First-principles data

We ran PBEsol (partly with r2SCAN force constants) + T-matrix on substitutional Nb on the C site (Nb_C) in 4H-silicon carbide (4H phase, Nb displaced from the quasi-cubic C site on relaxation, +2 charge state with 1 unpaired spin) (remark: not checked against measurements; the defect's scattering is probably a little low; a weak resonance can come from the cell's size; leaves out scattering by the defect's spin or reorientation; from a small supercell, whose images affect the defect strongly) and found that its resonant frequency of phonon–defect scattering is 4.2 THz.

When Al on C's site in C [Fd-3m] (charge +1, 2 unpaired electrons) is calculated with r2SCAN + T-matrix (remark: not checked against measurements; leaves out scattering by the defect's spin or reorientation; rough, as its spin state depends on the k-points; sensitive to a small gap between the defect's levels), the resonant frequency of phonon–defect scattering is 11 THz.

We ran PBEsol (partly with r2SCAN force constants) + T-matrix on As on Al's site in wurtzite AlN [P63mc] (charge -2, As relaxed off the site) (remark: not checked against measurements; the defect's scattering is probably a little low; a weak resonance can come from the cell's size; from a small supercell, whose images affect the defect strongly) and found that its resonant frequency of phonon–defect scattering is 2.6 THz.

When Zr on B's site in BN [F-43m] (charge +1) is calculated with HSE06 (partly with r2SCAN force constants) + T-matrix (remark: not checked against measurements; the defect's scattering is probably a little low; a weak resonance can come from the cell's size; from a small supercell, whose images affect the defect strongly), the resonant frequency of phonon–defect scattering is 4.4 THz.